Simulation summary

1. the gas-phase insertion WCl5 + SiHCl → W(SiHCl2)Cl4: ωB97X-D3(BJ) (remark: the bond is only partly broken in the product) W···Cl distance for the cleaved bond in the product 2.73 angstrom, BO_Mayer(W–Cl) of the broken bond in the product 0.31, distance between the newly bonded W and Si atoms in the product 2.49 angstrom, Mayer bond order of the product's new tungsten–silicon bond 0.86, distance between the newly bonded Si and Cl atoms in the product 2.09 angstrom, Mayer bond order of the product's new silicon–chlorine bond 0.99
2. transition state of the gas-phase ligand metathesis of WH3Cl2 with SiH4 yielding WH4Cl and SiH3Cl, doublet reaction channel: ωB97X-D3(BJ) length of the breaking W–Cl bond 2.48 angstrom, W-Cl Mayer bond order (breaking bond) 0.47, length of the breaking Si–H bond 2.17 angstrom, Si-H Mayer bond order (breaking bond) 0.16, W-H distance (forming bond) 1.73 angstrom, W–H Mayer bond order (forming bond) 0.74